DFT results

trigonal HfTi2Ir9 in P-3m1
functional: WC
remark: doubtful: it includes the strain energy of another functional's geometry
ΔE_mix vs. Pm-3m TiIr3 and Pm-3m HfIr3: 10.26 meV atom⁻¹

cubic HfTiIr6 in Fm-3m
functional: RPA@r2SCAN
ΔE_mix vs. Pm-3m TiIr3 and Pm-3m HfIr3: 1.354 meV atom⁻¹